amorphous SiO2 with 4.1 Si-CH3 per nm², C atom (in a molecule with no bond to the surface; bonded to 3 H and N; one of 6 alike) of intact adsorbed ZrCp(NMe2)3, coverage 0.69 per nm² | r2SCAN+rVV10 (remark: one small patch, and a learned potential made the glass) | shortest bond length C-H: 1.09 Å | longest bond length C-H: 1.10 Å | bond length C-N: 1.45 Å | height above the adsorbate-free surface's top heavy atom: 0.5 Å